- CaYFeO4 (space group Cmc21, No. 36): r²SCAN+U magnetic moment 0.00 μB per atom
- Ra3La(BO3)3 (space group R-3, No. 148): HSE06 calculated least direct gap 5.68 eV, calculated band gap with spin-orbit coupling 5.62 eV
- La2MgBi (space group Fm-3m, No. 225), (321) surface: r²SCAN (remark: perhaps lowered by a distortion) surface energy 0.50 J/m²
- Sr2Pb (space group C2/m, No. 12): HSE06 calculated band gap 0.00 eV
- HfMoS2 (space group R3m, No. 160): rev-vdW-DF2 volume 19.1 Å³ per atom
- KPb2F5 (space group P21/c, No. 14): r²SCAN density 6.67 g/cm³, cohesive energy 4.01 eV/atom
- NaCu2 (space group Fd-3m, No. 227): r²SCAN width of the hyperbolic range of photon energy 0.00 eV, chroma C* 4, lightness L* 85, redness a* 2, yellowness b* 4, least plasma energy over polarisations 5.87 eV
- Lu2MoO6 (space group C2/c, No. 15): HSE06 calculated least direct gap 3.19 eV